Computed values

optPBE-vdW run on Ba₂SrNP (space group P4/mmm, tetragonal) finished: shear modulus (Hill average) = 29.90 GPa, Young's modulus (Hill average) = 73.00 GPa, elastic constant C11 = 89.52 GPa, elastic constant C12 = 19.37 GPa, elastic constant C13 = 18.19 GPa, elastic constant C33 = 102.1 GPa
DFT (PBEsol) run on TiCo₂Pt (space group P4/mmm, tetragonal) finished: shear modulus (Hill average) = 129.4 GPa, Young's modulus (Hill average) = 306.3 GPa, elastic constant C11 = 301.7 GPa, elastic constant C12 = 124.3 GPa, elastic constant C13 = 94.70 GPa, elastic constant C33 = 236.3 GPa
PET-OMAD-S (machine-learned potential) run on MgAg₂GeS₄ (space group I4̄2m, tetragonal) finished: shear modulus (Hill average) = 17.45 GPa, Young's modulus (Hill average) = 47.93 GPa, elastic constant C11 = 76.40 GPa, elastic constant C12 = 55.63 GPa, elastic constant C13 = 55.96 GPa, elastic constant C33 = 80.03 GPa
PET-OMAD-S+D3(BJ) (machine-learned potential) run on Sc₂In₂GaN₅ (space group R3m, rhombohedral) finished: shear modulus (Hill average) = 102.0 GPa, Young's modulus (Hill average) = 262.2 GPa, elastic constant C11 = 360.7 GPa, elastic constant C12 = 146.3 GPa, elastic constant C13 = 112.3 GPa, elastic constant C33 = 367.3 GPa
DFT (PBEsol) run on SrHgSi (space group P6₃/mmc, hexagonal) finished: shear modulus (Hill average) = 33.66 GPa, Young's modulus (Hill average) = 83.09 GPa, elastic constant C11 = 126.5 GPa, elastic constant C12 = 35.03 GPa, elastic constant C13 = 31.48 GPa, elastic constant C33 = 56.58 GPa
DFT (PBEsol) run on SrCd2As2O8 (space group R-3) finished: shear modulus (Hill average) = 22.99 GPa, Young's modulus (Hill average) = 63.57 GPa, elastic constant C11 = 151.2 GPa, elastic constant C12 = 95.30 GPa, elastic constant C13 = 65.62 GPa, elastic constant C33 = 95.84 GPa
SevenNet-0 (machine-learned potential) run on Hf₃ZrV₄Sn₄ (space group Amm2, orthorhombic) (remark: doubtful: it relaxed to a cell whose proportions differ from the given one's by over 8%) finished: shear modulus (Hill average) = 12.96 GPa, Young's modulus (Hill average) = 37.06 GPa, highest zone-centre vibration of the computed cell = 234.8 cm⁻¹, energy of mixing from HfVSn and ZrVSn in the I4/mmm structure = -0.775 meV/atom, Poisson's ratio (Hill average) = 0.430, longitudinal speed of sound in a polycrystal = 3.441 km/s
DFT (PBEsol) run on SrLa₂SnO₆ (space group R3, rhombohedral) finished: shear modulus (Hill average) = 44.14 GPa, Young's modulus (Hill average) = 116.1 GPa, elastic constant C11 = 209.3 GPa, elastic constant C12 = 114.1 GPa, elastic constant C13 = 70.01 GPa
PET-OMAD-S (machine-learned potential) run on SrRuIrAs2 (space group I-4m2) finished: shear modulus (Hill average) = 33.40 GPa, Young's modulus (Hill average) = 87.76 GPa, elastic constant C11 = 181.3 GPa, elastic constant C12 = 77.18 GPa, elastic constant C13 = 53.19 GPa, elastic constant C33 = 71.68 GPa
PET-OMat-S (machine-learned potential) run on NiAuBi2 (space group P-3m1) finished: shear modulus (Hill average) = 25.55 GPa, Young's modulus (Hill average) = 68.98 GPa, elastic constant C11 = 109.0 GPa, elastic constant C12 = 61.15 GPa, elastic constant C13 = 58.14 GPa, elastic constant C33 = 117.8 GPa
SevenNet-l3i5 (machine-learned potential) run on Zn5SSe3Te (space group R3m) finished: shear modulus (Hill average) = 18.90 GPa, Young's modulus (Hill average) = 50.94 GPa, elastic constant C11 = 85.71 GPa, elastic constant C12 = 43.10 GPa, elastic constant C13 = 36.80 GPa, elastic constant C33 = 97.29 GPa
WC run on Cs₂SeCl₄Br₂ (space group I4/mmm, tetragonal) finished: shear modulus (Hill average) = 7.96 GPa, Young's modulus (Hill average) = 19.80 GPa, elastic constant C11 = 24.43 GPa, elastic constant C12 = 6.20 GPa, elastic constant C13 = 8.95 GPa